Calculations on the reaction Si-H* + Si(nPr)(OMe)3 → Si-Si(nPr)(OMe)2* + MeOH (ligand exchange on a hydrogen-ended surface) on H-saturated Si(100)-(2×1) dimer surface, one H per dimer atom (1.18 nm² surface cell) with HSE06-D3(BJ)//r2SCAN+rVV10 (remark: not checked against measurements) yield an adsorption energy before reaction (negative if bound) of -0.63 eV, a reaction energy (from the separated reactants to the separated products) of 0.30 eV, a reaction energy (from the separated reactants to the adsorbed products, before desorption) of -0.01 eV and a desorption energy of the gaseous product of 0.32 eV.
Calculations on the etch step *Hf + *OH + HBr(g) → *Hf-Br + H2O(g) (HBr turning OH into H2O) on hydroxylated monoclinic HfO2(-111) (2.3 terminal OH nm⁻², 2.3 bridging OH nm⁻²) (1.31 nm² surface cell) with rev-vdW-DF2//r2SCAN+rVV10 (remark: not checked against measurements) yield an adsorption energy before reaction (negative if bound) of -0.52 eV, a reaction energy (from the separated reactants to the separated products) of -0.42 eV, a reaction energy (from the separated reactants to the adsorbed products, before desorption) of -1.50 eV and a desorption energy of the gaseous product of 1.08 eV.